Simulation summary

At the r2SCAN+rVV10 level, Zr6VBr11 [P-1] shows a magnetic moment of 0.00 μB/atom.
According to DFT-r2SCAN, TbMgPd [P-62m] (remark: 4f moments left out) has a magnetic moment of 0.00 μB/atom.
At the DFT-r2SCAN level, LaZr2Pt [P4_2/nbc] (remark: the magnetic order is undecided) shows a magnetic moment of 0.00 μB/atom.
According to DFT-r2SCAN, Ba2ZnGaAsO3 [P2_1/c] has a magnetic moment of 0.00 μB/atom.
According to r2SCAN+D4, HfH2TeO6 [P1] has a magnetic moment of 0.00 μB/atom.
According to r2SCAN+rVV10, Na4P2S6 [C2/m] has a magnetic moment of 0.00 μB/atom.
At the DFT-r2SCAN level, YAlSb [P4/nmm] shows a magnetic moment of 0.00 μB/atom.
At the DFT-r2SCAN level, Zr2RuSb2 [Pn-3m] shows a magnetic moment of 0.00 μB/atom.
According to rev-vdW-DF2, Sr4Sm4Ga3AlO16 [Cm] (remark: 4f moments left out) has a magnetic moment of 0.00 μB/atom.
At the DFT-r2SCAN level, Hf2C [R-3m] shows a magnetic moment of 0.00 μB/atom.
According to DFT-r2SCAN, Rb2CdO2 [P-62m] has a magnetic moment of 0.00 μB/atom.
According to rev-vdW-DF2, Y4C2Se [R-3m] has a magnetic moment of 0.00 μB/atom.
At the PBE0 level, CoAlO3 [R3c] shows a magnetic moment of 0.00 μB/atom.
At the DFT-r2SCAN level, Bi2BeS4 [P2_1/c] shows a magnetic moment of 0.00 μB/atom.
According to DFT-r2SCAN, AgCu5Pt6O12 [P2/m] has a magnetic moment of 0.00 μB/atom.
At the DFT-r2SCAN level, NaLi4Ti10B24 [P6/mmm] shows a magnetic moment of 0.00 μB/atom.
According to DFT-r2SCAN, RbCuHfS3 [Cmcm] has a magnetic moment of 0.00 μB/atom.
According to DFT-r2SCAN, Ni2Pt7 [Immm] has a magnetic moment of 0.52 μB/atom.
According to r2SCAN+U, MnO [P63/mmc] has a magnetic moment of 0.00 μB/atom.
At the DFT-r2SCAN level, Sr4La2Co2TiO11 [Immm] shows a magnetic moment of 0.00 μB/atom.
At the DFT-r2SCAN level, PuNi3-type YIr3 shows a magnetic moment of 0.00 μB/atom.
At the DFT-r2SCAN level, Ni24Ru3OsZn4 [P4/mmm] shows a magnetic moment of 0.67 μB/atom.
At the r2SCAN+U+rVV10 level, Ni2TiO4 [Fd-3m] shows a magnetic moment of 0.57 μB/atom.
According to DFT-r2SCAN, YNiGe [I4_1md] has a magnetic moment of 0.00 μB/atom.